monoclinic hafnium(IV) oxide in P21/c, (v_O + Sc_Hf) complex, +1 charge state, on the oxygen site with 3 hafnium neighbors between 2.04 and 2.14 Å
functional: DFT-r2SCAN
remark: such values missed their lab check, which had only other elements; the frozen core may make Hf's shifts 10 to 20% too large
initial-state chemical shift of the hafnium 4f binding energy for one atom 2.8 Å from the centre of the defect, referenced to the perfect lattice: 0.26 eV
initial-state chemical shift of the hafnium 4f binding energy for one atom 3.3 Å from the centre of the defect, referenced to the perfect lattice: 0.38 eV
initial-state chemical shift of the hafnium 4f binding energy for one atom 3.8 Å from the centre of the defect, referenced to the perfect lattice: 0.29 eV
initial-state chemical shift of the hafnium 4f binding energy for one atom 4.3 Å from the centre of the defect, referenced to the perfect lattice: 0.03 eV
initial-state chemical shift of the hafnium 4f binding energy for one atom 5.3 Å from the centre of the defect, referenced to the perfect lattice: 0.45 eV

amorphous In-Ga-Zn-O (In:Ga:Zn = 1:3:6), Zn atom (bonded to 4 O; to 5 O without the defect; 3.28 Å from the defect) at an O vacancy with one H 2.3 Å away (charge -1; as H on metal; the missing O was bonded to 1 Ga and 3 Zn; the metals nearest to the vacant site are Ga at 1.5 Å, Zn at 1.7 Å, Zn at 1.7 Å, Zn at 2.6 Å and In at 3.4 Å)
functional: HSE06 on r²SCAN geometries
remark: such values missed their lab check; a learned potential made the glass; metals trap two of the electrons, and in HSE06 such forms are almost never as stable as charge +1
⁶⁷Zn C_Q: 46.2 MHz

SiH2Cl2(ads) on clean Nb(110), coverage 0.81 per nm², reacted: split into SiH (on Nb), H (on Nb) and 2 × Cl (on Nb), 1 Si-H and 2 Si-Cl bonds opened
functional: vdW-DF2
remark: the same calculation in r2SCAN+rVV10 missed its lab check; other products may be lower
energy of reactive adsorption from the gas phase, negative for exothermic adsorption: -4.49 eV

surface reaction HCOOH(ads) → HCO(ads) + OH(ads) on CH2CHCH2-covered Mo(321) (2.7 CH2CHCH2 per nm²), periodic surface cell of 1.11 square nanometres
functional: harmonic transition-state theory on rev-vdW-DF2
remark: this method missed its lab check on clean surfaces' barriers; any barrier to entering the layer is left out
log10(reaction probability per collision from the gas) at 300 °C, site blocking by the layer ignored: 0.0

reaction Ni(CH2CHCH2)(Cp)* → Ni(CH2CHCH2)* + (Cp)* on Si-terminated NiSi2(111) precovered with 2.6 N(CH3)2 per nm², periodic surface cell of 1.15 square nanometres
functional: rev-vdW-DF2
nickel-carbon distance in the activated complex (bond being broken): 2.76 angstrom
magnitude of the TS imaginary frequency with the slab atoms held fixed: 71 1/cm
net charge on the adsorbate at the saddle point (Bader partitioning): -0.93 e
zero-point vibrational energy correction to the forward reaction barrier: -0.04 eV

surface step SiH3Cl* → SiH2Cl* + H* on the Ni termination of δ-Ni2Si(100) (cell axes b < a < c) covered beforehand with 5.7 CO per nm², periodic surface cell of 1.05 square nanometres
functional: harmonic transition-state theory on rev-vdW-DF2
remark: this method missed its lab check on clean surfaces' barriers; the layer rearranges into a higher form than its reference, and a lower one may exist
log10 k_b (s⁻¹ per site, unit coverages) at 300 °C: 12.8
log10(reaction probability per collision from the gas) at 300 °C, site blocking by the layer ignored: 0.0

polar orthorhombic (Pca21) ZrO2 with Zn on 3.12% of the cation sites and compensating vacancies on 1.56% of the O sites, clamped to the polar phase's (001) plane at +2% biaxial strain, in its own lowest orientation, one quasi-random Zr31ZnO63 cell
functional: HSE06 on r²SCAN+rVV10 geometries
remark: not checked against measurements
calculated band gap E_g (counting any defect levels): 5.07 eV

tungsten monocarbide (WC) in P-6m2, vacancy-mediated migration of gold, on the W sublattice, in a pair with one W vacancy
functional: DFT-r2SCAN
remark: this method missed its lab check
Q at fixed vacancy concentration: 3.08 eV

fluorite calcium difluoride, migration of the gallium interstitial, path: the lowest for long-range travel, charge +1
functional: DFT-r2SCAN
remark: a rival form or path lies close; not checked against measurements
lowest principal component of the activation elastic dipole tensor, transition state minus the orientation average of the ground state (positive if the crystal expands): 0.8 eV
intermediate principal value of the saddle-point elastic dipole tensor relative to the orientation-averaged ground state (positive = expansive): 6.7 eV
maximum eigenvalue of the elastic dipole difference P_saddle − ⟨P_gs⟩, with ⟨ ⟩ the average over orientations (positive = expansive): 9.7 eV

Si3H8* + I* → SiH3SiH2SiH2* + HI* at the Si-terminated (110) facet of Mo3Si with 5.9 I per nm² already preadsorbed, periodic surface cell of 1.35 square nanometres
functional: r²SCAN+rVV10//rev-vdW-DF2
remark: not checked against measurements; it may split as it lands
Δ_rE for separately adsorbed species: 0.44 eV

the reaction CoCp(CO)2* → Co(cyclo[CCHCHCHCH])(CO)2* + H* on Si-terminated CoSi2(111) precovered with 2.0 (Cp) per nm², 1.49 nm² cell
functional: rev-vdW-DF2
remark: the layer rearranges into a higher form than its reference, and a lower one may exist; the search may have missed a lower arrangement of the layer
carbon-hydrogen distance in the activated complex (bond being broken): 1.41 angstrom
magnitude of the TS imaginary frequency with the slab atoms held fixed: 496 1/cm
net charge on the adsorbate at the saddle point (Bader partitioning): -0.63 e
zero-point vibrational energy correction to the forward reaction barrier: -0.16 eV

hafnium(III) nitride (HfN) in Fm-3m, migration of the cadmium interstitial
functional: optB86b-vdW on r²SCAN geometries
remark: not checked against measurements
migration barrier in all three dimensions: 2.66 eV
transition-state solution energy of Cd, highest saddle, vs. elemental bulk Cd: 14.79 eV
energy of the true interstitial relative to the lowest-energy configuration, in which it occupies a host site: 2.01 eV
E_m for the direct interstitial mechanism, solute never residing on a host site: 0.64 eV

reaction Rh(CH2CHCHCH2)(Cp)* → Rh(CH2CHCCH2)(Cp)* + H* on Rh(211) precovered with 7.9 NH per nm², periodic surface cell of 1.78 square nanometres
functional: harmonic transition-state theory on rev-vdW-DF2
remark: this method missed its lab check on clean surfaces' barriers; may be too fast, as any rise to the separated fragments isn't counted
log10 of the forward rate coefficient in s⁻¹ at 200 °C: 6.3
log10 of the forward rate coefficient in s⁻¹ at 300 °C: 7.3
log10 of the forward rate coefficient in s⁻¹ at 400 °C: 8.1
log10(reaction probability per collision from the gas) at 300 °C, site blocking by the layer ignored: -2.2

a-In-Ga-O (cation ratio In:Ga = 3:1), O atom (bonded to 2 In and 1 Ga; 3.63 Å from the defect) at an O vacancy holding one H (charge +1; as H on metal; the missing O was bonded to 4 In; nearest metals In at 2.0 Å, In at 2.2 Å, In at 2.4 Å, In at 2.6 Å and In at 3.3 Å)
functional: DFT-r2SCAN
remark: not checked against measurements; a learned potential made the glass; without the cell's charged background, about 0.2 eV higher per unit of positive charge; with the core hole its sign may differ
O 1s BE shift (initial state only) vs. mean O BE of the defect-free film: 0.01 eV
O 1s binding energy shift in the initial-state approximation, relative to the same atom without the defect: 0.01 eV

bimolecular gas-phase exchange WBr5 + SiH(CH3)3 → WHBr4 + SiBr(CH3)3
functional: transition-state theory with Eckart tunneling on ωB97M-V//ωB97X-D3(BJ)
remark: not checked against measurements; strong spin-orbit coupling is left out
log10 of the reaction efficiency k/k_coll at 100 °C in the high-pressure limit: -8.2
log10 of the reaction efficiency k/k_coll at 200 °C in the high-pressure limit: -7.8
log10 of the reaction efficiency k/k_coll at 300 °C in the high-pressure limit: -7.6
log10 of the reaction efficiency k/k_coll at 400 °C in the high-pressure limit: -7.4

zinc-blende gallium monoarsenide, point defect Zr_Ga, most stable geometry for each charge state
functional: DFT-r2SCAN
V_rel (q = 0): 14.1 Å^3
biaxial strain coefficient of the defect formation energy ((001) plane, tensile positive), lowest value over all orientations, charge state 0: -88 meV/%
max. slope of formation energy vs. (001) biaxial tensile strain across orientational variants of the defect, charge 0: -44 meV/%
lowest slope of formation energy vs. tensile strain among defect orientations, uniaxial stress along [110], charge 0: -43 meV/%
strain sensitivity of the defect formation energy under [110] uniaxial tensile stress, signed maximum over orientations (q = 0): -21 meV/%

anatase TiO2(101), bare, reaction SiH(NMe2)3 → SiH(NMe2)2* + NMe2* (dissociative adsorption), computational cell spanning 1.16 nm^2
functional: r²SCAN+rVV10
remark: not checked against measurements
energy of adsorption of the unreacted species (exothermic taken as negative): -1.47 eV
reaction energy ΔE (separated reactants → product): -1.53 eV
ΔE_r (separated reactants → product) at the best site found: -2.00 eV

C-type yttrium sesquioxide, point defect Zn_Y, charge -2, spin 1/2, on the Y site with 6 O at a mean 2.28 Å, about C1 symmetry, nucleus: Y with 6 O at 2.25 to 2.36 Å, 3.15 Å from the atom with the most spin
functional: r²SCAN on HSE06 geometries
remark: this charge is never the stable one; the isotropic part lacks core polarization
isotropic HFCC of ⁸⁹Y: -15.0 MHz
A_dip(⁸⁹Y) (A∥ = A_iso + 2A_dip): -2.43 MHz

ordered AlSb0.5As0.5 in P-4m2, point defect Si_Al, atomically ordered alloy, growth limit most favourable to defect formation, silicon and aluminum chemical potentials of 0 and -0.48 eV, respectively, measured from the elements
functional: r²SCAN+rVV10 with HSE06 band edges
remark: not checked against measurements
E_f(q = +1, E_F = E_VBM): 0.02 eV
formation energy (E_F = E_g/2): 0.69 eV

amorphous ZrF4, reaction Zr(PMe3)2* + 4 F* → Zr vacancy + ZrF4(PMe3)2(g) at a top Zr atom (originally bonded to 6 F), 1.39 nm² cell
functional: RPBE//r²SCAN+rVV10
remark: not checked against measurements; a state may be metastable; one site of one small amorphous model
E_des of the etch product: 0.40 eV

CH3C(O)2CHC(CH2)O* dissociation to CH3C(O)2CHC(CH)O* + H* at the (100) surface of iridium
functional: rev-vdW-DF2
remark: this method missed its lab check
forward activation barrier from the adsorbed reactant: 0.65 eV

interstitially incorporated Ag in amorphous ZrSiO4, charge state +2, E_F at midgap, averaged over the lowest-energy site of each cell
functional: PBEsol on r²SCAN geometries
remark: not checked against measurements; a learned potential made the glass
solution energy relative to bulk Ag: 2.68 eV
E_sol vs. isolated Ag atom: -0.40 eV

dissociation of adsorbed SiH4 into adsorbed SiH3 and H on the Br-covered, Si-terminated NbSi2(10-12) surface (6.5 Br nm⁻²), periodic surface cell of 1.53 square nanometres
functional: RPBE//rev-vdW-DF2
remark: the surface itself rearranges; it binds differently on the clean surface
difference in gas-referenced transition-state energy between the covered and clean surfaces (covered − clean): 1.39 eV

Ta in Im-3m, dissolved Cr
functional: optB86b-vdW on r²SCAN geometries
remark: the same calculation in r2SCAN missed its lab check
activation energy for interstitial diffusion at equilibrium, referenced to the most stable site: 3.53 eV

hexagonal wurtzite ZnO(0001) surface hydroxylated with 5.6 bridge-bonded OH per nm², reaction O-H* + Sn(tBu)(NMe2)3 → O-Sn(tBu)(NMe2)2* + HNMe2 (first ligand exchange), 1.08 nm² simulation cell
functional: RPBE//r²SCAN+rVV10
remark: not checked against measurements; the polar slab has an unscreened field
reaction energy ΔE, separated reactants → separated products, at the most favorable site found: 0.06 eV

zirconium disilicide (ZrSi2) in Cmcm, point defect Ta_Si, most stable of the symmetry-inequivalent sites, chemical-potential limits from the pure elements or the onset of spontaneous vacancies, other compounds neglected
functional: RPBE on r²SCAN geometries
remark: not checked against measurements
Ta impurity formation energy in the Zr-rich limit, referenced to bulk Ta: 0.78 eV
Ta impurity formation energy in the Si-rich limit, referenced to bulk Ta: 1.61 eV

O vacancy near the o-Hf0.5Zr0.5O2(100)/a-Al2O3 interface, d = 4.6 Å from interface 2 into the orthorhombic Hf0.5Zr0.5O2 layer, nearest neighbours 1 Hf, 2 Zr
functional: DFT-HSE06
remark: one site in one model
spin-only total magnetic moment of the supercell, charge state 0: 0.00 μB
minimum cross-vacancy Hf-Zr distance, q = 0: 3.45 angstrom

wurtzite GaN in P63mc, Li on Ga's site next to Sn on Ga's site, charge 0, spin 1/2, about C1 symmetry, nucleus: Li with 4 N at 1.94 to 2.34 Å, part of the defect, 2.34 Å from the atom with the most spin
functional: PBEsol on HSE06 geometries
contact hyperfine coupling to the lithium-7 nucleus: -4.55 MHz
anisotropic ⁷Li hyperfine constant b (A∥ = a + 2b): 1.88 MHz
quadrupole coupling constant χ(⁷Li): -0.28 MHz
∫(ρ↑ − ρ↓) dV over the atom's Voronoi cell: 0.019 electrons

β-Si3N4(0001) terminated with 6.0 NH2 and 6.0 NH groups per nm², reaction N-Ta(NtBu)(NEt2)2* + N2H4 → N-Ta(NtBu)(NEt2)(NHNH2)* + HNEt2 (co-reactant's ligand exchange; following N-H* + Ta(NtBu)(NEt2)3 → N-Ta(NtBu)(NEt2)2* + HNEt2; the grafted Ta is bonded to one NH of the surface), computational cell spanning 1.50 nm^2
functional: r²SCAN+rVV10
slab HOMO energy vs. vacuum after reaction (any gas-phase product removed): -4.46 eV
energy of the slab's lowest unoccupied state relative to the vacuum level after reaction and removal of any gas-phase product: -0.81 eV
shift in the cell's dipole toward the vacuum after the step and purge of any gaseous product, referenced to the pre-step surface: -0.16 e Å

a-Ga-Zn-O (cation ratio Ga:Zn = 1:2), O atom (bonded to 1 Ga and 2 Zn; 3.46 Å from the defect) at an O vacancy holding one H (charge +1; as H on metal; the missing O was bonded to 4 Zn; nearest metals Zn at 1.7 Å, Zn at 2.0 Å, Zn at 2.2 Å, Zn at 2.7 Å and Zn at 3.2 Å)
functional: DFT-r2SCAN
remark: not checked against measurements; a learned potential made the glass; without the cell's charged background, about 0.2 eV higher per unit of positive charge; with the core hole its sign may differ
O 1s BE shift (initial state only) vs. mean O BE of the defect-free film: 0.23 eV
O 1s binding energy shift in the initial-state approximation, relative to the same atom without the defect: 0.02 eV

CCHC(CC)CC* on Al/Ru-terminated RuAl(110)
functional: rev-vdW-DF2
shortest C–Ru bond length between adsorbate and surface: 1.90 angstrom
shortest C–Al bond length between adsorbate and surface: 2.06 angstrom
d_max(C-C) within the adsorbate: 1.49 angstrom
C-H bond length of the adsorbed species: 1.09 angstrom

a Ge dangling bond (backed by three Ge) near the interface of GeO2 on Ge(110), 0.7 Å into the Ge from interface 2
functional: DFT-HSE06
remark: one site in one model
spin-only total magnetic moment of the supercell, charge state +1: 0.00 μB
length of the shortest bond formed by the Ge atom, with Ge, in the +1 charge state: 2.418 angstrom
IAO charge of the Ge atom, charge state +1: 0.18 e